Simulation summary

| Formula | Space group | Case | Functional | Result |
|---|---|---|---|---|
| ordered FeGa$_{2.5}$Al$_{0.5}$ | P2$_1$ | - | r²SCAN | net magnetization 0.00 μB per atom |
| ZnFeGaO$_4$ | Imma | temperature: 300 | Boltzmann equation in r²SCAN+U | r2SCAN+U BTE mode-averaged phonon linewidth normalized by frequency at 300 K 1.73 %; relative contribution of phonon coherences to the lattice thermal conductivity at 300 K (BTE, r2SCAN+U) 2.28 % |